Computed values

LuLaCO (11$\bar{2}$0) surface in R3m, 5.3 Å thick film; MACE-MPA-0 (machine-learned potential); surface energy γ: 1.43 J/m²
TiLiO$_2$ (001) surface in I4$_1$/amd, 6.3 Å thick film; DFT-PBEsol; surface energy γ: 0.93 J/m²
Al$_2$InP$_3$ (100) surface in Cmc2$_1$, 12.0 Å thick film; MACE-MPA-0 (machine-learned potential); surface energy γ: 0.73 J/m²
beta1-NiZn in P4/mmm, (110) surface, 7.5 Å film; RPBE (remark: doubtful: it includes the strain energy of another functional's geometry); surface energy γ: 1.34 J/m²
FeNi$_3$ (100) surface in I4/mmm, 5.2 Å thick film; DFT-PBEsol; surface energy γ: 2.75 J/m²
M'-TaYO$_4$ (010) surface, 16.3 Å thick film; MACE-MPA-0 (machine-learned potential); surface energy γ: 0.60 J/m²
AlWN$_2$ (11$\bar{2}$0) surface in P3m1, 7.4 Å thick film; PET-OMat-S (machine-learned potential); surface energy γ: 1.55 J/m²
ZrMoN2 in P-6m2, (11-20) surface, 4.5 Å film; PET-MAD-S 1.6 (machine-learned potential); surface energy γ: 1.85 J/m²